With LAK on r²SCAN geometries, we obtain for an O atom (neighbours Ga at 1.78 Å (which has 4 O), Zn at 1.93 Å (4 O), In at 2.21 Å (5 O); 4.03 Å from the defect) at an O vacancy holding one H (charge 0; as H on metal; the missing O was bonded to 1 In, 1 Ga and 2 Zn; nearest metals Ga at 1.8 Å, Zn at 2.1 Å, In at 2.4 Å, Zn at 2.6 Å and Ga at 2.6 Å) in InGaZnO₄ quenched into the amorphous state at 270 K ps⁻¹ (remark: not checked against measurements; a learned potential made the glass; this form is never the stable one in HSE06) an oxygen-17 isotropic hyperfine coupling (HFC) of -27.4 MHz, a ¹⁷O HFC tensor principal value of least magnitude of -17.0 MHz, a principal ¹⁷O HFCC (middle in magnitude) of -17.4 MHz and a largest-magnitude principal value of the ¹⁷O hyperfine tensor of -48.0 MHz.